DFT results

crystal; case; method; remark; ionization potential [eV]
MnSb2F12; Sn substituting for Sb in a sheet, 25% Sn; DFT-r2SCAN; doubtful; 9.1